{"compound": "wz-ZnO with La and compensating vacancies on 4.17% and 2.08% of the cation lattice sites, respectively", "system": "stress-free, one quasi-random Zn45La2O48 cell", "method": "DFT (LDA)", "remark": "not checked against measurements", "longitudinal sound speed along c at open circuit [km/s]": 6.14}
{"compound": "Ti/C co-substituted wurtzite AlN (2.08% of cation sites Ti, 2.08% of anion sites C)", "system": "stress-free, one quasi-random Al47TiCN47 cell", "method": "DFT (r2SCAN)", "longitudinal sound speed along c at open circuit [km/s]": 11.03}